Simulation summary

r²SCAN+D3(BJ) predicts that the neutral Al vacancy (8-fold site) in triclinic Ru₃Ir₂Cu₂Al₃ (P1̄) (30-atom cell) has a mean density of states in a window of roughly ±0.4 eV centred on EF of 0.945 states/eV per atom.
r²SCAN gives a neutral Nb-on-Mg antisite in MgNbPt2 (P4/mmm) (32-atom cell) an average outward displacement of the defect's nearest neighbors of -0.003 Å and a maximum atomic displacement in the host lattice of 0.055 Å.
HSE06 predicts that the (11-20) surface of CsTiO6I (P312) (7.8 Å film) has a theoretical smallest valence-to-conduction band gap at the same k-point of 3.846 eV.
r²SCAN gives a P substitutional on O (site 2 of 4) in orthorhombic KB₂TaO₆ (Pmn2₁) (1 in 24) a ⟨dNN⟩ (dopant site, 2-fold coordination) of 2.559 Å and a per-atom volume change ΔV/V0 of 3.478 %.
optPBE-vdW gives the (010) surface of AgCuAl (P21/m) (11.0 Å film) (remark: doubtful) a mean density of states in a window of roughly ±0.2 eV centred on EF of 0.265 states/eV per atom.
r²SCAN+SOC predicts that orthorhombic Ca₂LaRh(110) surface (Cmcm) (11.2 Å film) has a mean density of states in a window of roughly ±0.2 eV centred on EF of 0.761 states/eV per atom.
HSE06 predicts that tetragonal Ba₂ScO₄(100) surface (I4/mmm) (8.3 Å film) (remark: doubtful: it includes the strain energy of another functional's geometry) has a specific surface energy of 0.72 J/m2.
r²SCAN+SOC gives a Be substitutional on Ir in trigonal IrGe₄ (P3₁21) (1 in 6) a mean density of states in a window of roughly ±0.4 eV centred on EF of 0.263 states/eV per atom.
r²SCAN predicts that the (110) surface of Fe2Al (I41/amd) (3.8 Å film) has a mean density of states in a window of roughly ±0.2 eV centred on EF of 0.709 states/eV per atom and a largest atomic spin magnetic moment of 2.985 Bohr magnetons.
BLYP gives a Mo substitutional on Nb in monoclinic InNbO₄ (P2/c) (1 in 4) a total spin moment per cell of 1 Bohr magnetons and a largest atomic spin magnetic moment of 0.672 Bohr magnetons.
PET-OMAD-S+D3(BJ) (machine-learned potential) gives a neutral Sn-on-Pt antisite defect in monoclinic SnPtS₃Se (Cm) (36-atom cell, from the pure elements) (remark: doubtful: it relaxed to a cell whose proportions differ from the given one's by over 8%) an E_form of -0.18 eV.
PBEsol predicts that monoclinic Pd₈Cu₂In (C2/m) has a K0 of 185 GPa.
r²SCAN+rVV10 predicts that an Ir substitutional on Ru in tetragonal SrRu₂P₂ (I4/mmm) (1 in 10) has a substitution energy E_sub of 0.06 eV.
r²SCAN+D3(BJ) gives monoclinic TiHfZrTaSe₈ (P2/m) a K0 of 37 GPa.
SevenNet-l3i5 (machine-learned potential) predicts that the (11-20) surface of Ti6Ta2Mo (P-3) (11.8 Å film) (remark: doubtful) has a specific surface energy of 1.60 J/m2.
HISS gives trigonal UBi₂O₆(101̄1) surface (P3̄m1) (9.5 Å film) a theoretical bandgap of 3.73 eV.
PBEsol gives orthorhombic SrRhIrGe₂ (F222) a mean density of states in a window of roughly ±0.4 eV centred on EF of 0.321 states/eV per atom.
HSE06 predicts that monoclinic Pt₃Pd₂Ga(010) surface (C2/m) (12.5 Å film) (remark: doubtful: it includes the strain energy of another functional's geometry) has a specific surface energy of 1.75 J/m2.
HSEsol gives imiterite (Ag₂HgS₂) (P2₁/c) a theoretical bandgap of 1.39 eV.
HSE06 predicts that tetragonal LaCoPdP₂(110) surface (P4/nmm) (6.2 Å film) has a mean density of states in a window of roughly ±0.2 eV centred on EF of 0.396 states/eV per atom.
BEEF-vdW gives Ag6Cu (Fmmm) a mean density of states in a window of roughly ±0.4 eV centred on EF of 0.258 states/eV per atom.
TASK gives a B substitutional on Ge in tetragonal Sr₃GeO₅ (I4/mcm) (1 in 4) a total spin moment per cell of 0.997 Bohr magnetons and a largest atomic spin magnetic moment of 0.136 Bohr magnetons.
HSEsol gives Pd3Cu5 (Cmmm) a theoretical bandgap of 0.00 eV.
HSEsol predicts that a Pb substitutional on In in hexagonal Pd₆InSb (P6̄m2) (1 in 6) has a mean density of states in a window of roughly ±0.4 eV centred on EF of 0.291 states/eV per atom.
optB88-vdW gives a Br substitutional on Te (site 3 of 3) in monoclinic Au₂GaTe₃ (Cc) (1 in 18) a mean density of states in a window of roughly ±0.4 eV centred on EF of 0.371 states/eV per atom.
N12 predicts that Ag substituting for Si (site 2 of 2) in SiO2 (Cc) (1 in 12) (remark: doubtful: it includes the strain energy of another functional's geometry) has a substitution energy E_sub of 13.05 eV.
PBEsol predicts that triclinic Mn₂CuAs₂O₈(001) surface (P1̄) (18.5 Å film) has a net magnetization of 0.69 μB/atom.
PBEsol gives rhombohedral Pt₃Cu(101̄0) surface (R3̄m) (4.7 Å film) a mean nearest-neighbour distance of 2.534 Å, a distance between the top and bottom atomic planes of the slab of 4.638 Å and a smallest interatomic separation of 2.477 Å.
PBEsol predicts that a neutral Cu-on-Ti antisite defect in tetragonal TiPtAuCu (I4̄m2) (32-atom cell, from the pure elements) has an E_form of 1.19 eV.
PBEsol predicts that tetragonal Ni₃In (I4/mmm) (remark: without LO-TO splitting) has a maximum zone-center phonon frequency (no LO-TO splitting) of 261 cm^-1.
HSE06 gives tetragonal Ta₅W(110) surface (P4/mmm) (4.6 Å film) (remark: doubtful) a mean density of states in a window of roughly ±0.2 eV centred on EF of 0.984 states/eV per atom.
WC gives CrSi2-type TaGe₂ a mean density of states in a window of roughly ±0.4 eV centred on EF of 0.327 states/eV per atom.